Ti2Si3 in Fmmm; DFT-r2SCAN; average vacancy-set energy 1.38 eV
filled skutterudite LaRu4Sb12; DFT-PBEsol; average vacancy-set energy 2.40 eV
GdWGe in P4/nmm; DFT-r2SCAN; average vacancy-set energy 1.77 eV
Hf2Fe7 in C2/m; DFT-r2SCAN; average vacancy-set energy 2.63 eV
Pd4Au5 in I4/mmm; DFT-r2SCAN; average vacancy-set energy 1.01 eV
TiRh7 in Fm-3m; DFT-r2SCAN; average vacancy-set energy 2.06 eV
Fe3Co3Si2 in Pmmm; DFT-r2SCAN; average vacancy-set energy 1.11 eV
ErNb2Fe9 in R-3m; DFT-r2SCAN; average vacancy-set energy 2.37 eV
Fe4Si in I4/m; DFT-r2SCAN; average vacancy-set energy 1.24 eV
Co8Al in I4/mmm; DFT-r2SCAN; average vacancy-set energy 1.72 eV
L12 GdAl3; DFT-r2SCAN; average vacancy-set energy 1.52 eV
Hf2FeGe2 in C2/m; DFT-r2SCAN; average vacancy-set energy 1.28 eV